First-principles data

Q: What does r2SCAN meta-GGA give for an O atom (bonded to 4 Zn at 1.94 to 2.22 Å) in amorphous In-Zn mixed oxide with a molar In-to-Zn ratio of 1:3 (pristine, quenched model 4) (remark: such values missed their lab check; a learned potential made the glass)?
A: The ¹⁷O C_Q is 2.69 MHz and the electric-field-gradient (EFG) asymmetry η is 0.46.